Simulation summary

Al migration in charge state +1 along the O-Si⁴⁺-O path at the Si(110)/SiO2 interface under +1.5% strain (model E, around site 25, Si-O-Si angles 157° and 138°) by r2SCAN (CP2K, relaxed) -> formation energy relative to the atom in crystalline Si and a host with the same charge 1.18 eV, energy change in the hop -0.169 eV
Ru grain boundary on (10-15) with its loosely packed Ru atom replaced by C by PET-MAD (a learned potential) -> segregation energy per defect 0.988 eV, excess volume 0.634 Å
In for Si in plane 3 (site 1, with 3 Ge and 1 Si as neighbours) at a contact of amorphous Ti0.50(Si,Ge)0.50 on Si0.5Ge0.5, sample 4 by r2SCAN (VASP, relaxed, spin orbit: False) -> segregation energy from the bulk -0.558 eV, shift of the electron barrier 0.285 eV, volume added by the dopant 3.55 Å³
(10-15) grain boundary in ruthenium doped interstitially with oxygen at position 1 by r2SCAN (our DFT code, relaxing) -> segregation energy per defect -2.19 eV, excess volume 0.432 Å, specific resistance 0.853 fΩ m²
Mg hopping along O-Si⁴⁺-O in amorphous SiO2, model A (around 41: Si-O-Si 128° and 150°) with charge +2 by HSE06 -> formation energy relative to the atom in crystalline Si and a host with the same charge -11.9 eV, energy change in the hop -0.0167 eV
interfacial N jump in Si(110)/SiO2 (model C, O-Si⁴⁺-O route around site 28, ∠Si-O-Si 142°/130°, strain ε = +2.4%) by HSE06 (VASP, on relaxed structures, arrangements: 3) -> formation energy relative to the atom in crystalline Si 3.27 eV, energy change in the hop -0.313 eV
Cu Σ11(113) grain boundary by LDA (SIESTA, on a learned potential's structure, single-ζ) -> specific resistance 0.06027 fΩ m²
oxygen on a monolayer of Rh on Cu(111) at +5% strain by PET-MAD (a learned potential) -> O adsorption energy at 1/4 ML -3.34 eV, O adsorption energy from 1/4 to 1/2 ML -2.54 eV, O adsorption energy from 1/2 to 1 ML -1.11 eV, upright O vibration at 1/4 ML 539 cm⁻¹
O2 on an Os(0001)-supported Zn monolayer precovered with 1/2 ML of oxygen by PET-MAD (a learned potential) -> O2 dissociation barrier 0.00 eV, O2 dissociative adsorption energy -7.18 eV
Ga migration along Ge–O–Si⁴⁺ (Ge on a Si³⁺ site) at the Si(110)/SiO2 interface in charge state +1 under +1.0% strain (model A, across bridge 1, Si–O–Si angle 125°) by PET-MAD (a learned potential) -> energy change in the hop 1.34 eV, migration barrier 1.46 eV
O-covered Re(0001) under a strain of -1% by BEEF-vdW (VASP) -> O adsorption energy at 1/4 ML -3.37 eV, upright O vibration at 1/4 ML 539 cm⁻¹
ruthenium (0001) surface with adsorbed O from an O2 exposure of 1.5 × 10⁻⁶ Torr·s at 200 K by the mean of r2SCAN and BEEF-vdW -> adsorption energy of the last O atoms -2.26 eV, mean O adsorption energy -2.57 eV
a-Ti0.50Ge0.50/Ge contact sample #1 with Ge-site Se in the film (site #1, neighbors 2 × Ti, 3 × Ge) by PET-MAD (a learned potential, unrelaxed) -> segregation energy from the bulk -1.52 eV
amorphous Ti0.33(Si,Ge)0.67 contact on Si0.5Ge0.5 (sample 4) with P in place of the plane-1 Si atom at site 3 (adjacent to 2 Ti, 2 Ge and 2 Si) by r2SCAN (VASP, relaxed) -> segregation energy from the bulk -0.521 eV, shift of the electron barrier -0.0449 eV, volume added by the dopant -2.30 Å³
O on Al(111) by r2SCAN (our DFT code, free layers: 2, k points: 12, layers: 4) -> O adsorption energy at 1/4 ML -4.58 eV, O adsorption energy from 1/4 to 1/2 ML -4.91 eV, change in work function at 1/4 ML -0.13 eV, upright O vibration at 1/4 ML 392 cm⁻¹
O-covered Hf(0001) under a strain of -2.5% by the mean of r2SCAN and BEEF-vdW -> O adsorption energy at 1/4 ML -6.14 eV, O adsorption energy from 1/4 to 1/2 ML -5.91 eV, O adsorption energy from 1/2 to 1 ML -5.15 eV, change in work function at 1/4 ML -0.26 eV, upright O vibration at 1/4 ML 444 cm⁻¹, energy of swapping the top two layers under oxygen 0.00 eV/atom
O-covered Rh(111) under a strain of +0.7% by r2SCAN (our DFT code, four layers) -> O adsorption energy at 1/4 ML -2.11 eV, upright O vibration at 1/4 ML 467 cm⁻¹
O2 on a Ru(0001)-supported Cu monolayer precovered with 1/2 ML of oxygen by PET-MAD (a learned potential) -> O2 dissociation barrier 0.00 eV, O2 dissociative adsorption energy -1.45 eV
a Σ5(310) grain boundary in Cu with C in hole 1 and C in hole 2 by PET-MAD (a learned potential) -> segregation energy per defect -0.44 eV, boundary energy 0.248 J/m², excess volume 0.611 Å
loss of CH2CHF from F3Si–CH2CHF2 by CCSD(T) at the basis limit -> barrier 1.403 eV, reaction energy -0.585 eV
In_Si at the a-Ti0.33Si0.67/Si contact (plane 2, site 1, 4 Si neighbours, sample 2) by a tunnelling model on r2SCAN (VASP, relaxed) -> log10 of the contact resistivity in Ω cm² -9.11
Al for Si in the film (site 7, with 4 Ti, 2 Ge and 2 Si as neighbours) at a contact of amorphous Ti0.33(Si,Ge)0.67 on Si0.5Ge0.5, sample 4 by r2SCAN (VASP, relaxed) -> segregation energy from the bulk -0.683 eV, shift of the electron barrier -0.013 eV, volume added by the dopant 2.01 Å³
Σ11(332) GB in Cu with interstitial O (site 2) and substitutional S (compressed site) by r2SCAN -> segregation energy per defect -0.548 eV, boundary energy 0.203 J/m², excess volume 0.963 Å, specific resistance 0.7284 fΩ m²
oxidative addition of the H3Si–NH2 bond to AlH by r2SCAN (PySCF) -> binding energy of the complex 65.14 kJ/mol, insertion barrier -1.18 kJ/mol, reaction energy -194.97 kJ/mol